Simulation summary

Hf2SnSe4Te2 in P3m1, on the lattice of Hf2TiSe4Te2 / DFT-LDA / density of states N(E) averaged over approximately EF ± 0.2 eV: 0.233 states/eV per atom